Calculated properties

With HSE06, we obtain for Hg on Al's site in wurtzite AlN (space group P63mc) (charge +1, spin 1, about Cs symmetry, nucleus: Al with 4 N at 1.87 to 1.92 Å, 1.92 Å from the atom with the most spin) (remark: the isotropic part lacks core polarization) an isotropic component of the aluminum-27 hyperfine interaction of -9.43 MHz and a ²⁷Al anisotropic hyperfine constant b (A∥ = a + 2b) of 0.54 MHz.

Calculations on a Pd substitutional on Al in alpha-Al2O3 (charge -1, spin 1, about C3 symmetry, nucleus: Al with 6 O at 1.89 to 1.95 Å, 2.68 Å from the atom with the most spin) with r2SCAN on HSE06 geometries (remark: the isotropic part lacks core polarization) yield an isotropic component of the aluminum-27 hyperfine interaction of -3.29 MHz and a ²⁷Al anisotropic hyperfine constant b (A∥ = a + 2b) of 0.71 MHz.